r2SCAN ΔSCF run on monoclinic hafnia, (Al_Hf + Lu_Hf) complex, charge -2, atom: Lu with 7 O at 2.14 to 2.41 Å, part of the defect (remark: such values missed their lab check, which had only other elements) finished: Lu 4d core-level binding energy shift relative to substitutional Lu on the Hf site in charge state -1 = 0.02 eV, initial-state contribution to the Lu 4d core-level shift relative to substitutional Lu on the Hf site in charge state -1 = -0.01 eV, final-state component of the Lu 4d CLS (vs. Lu_Hf with q = -1) = 0.03 eV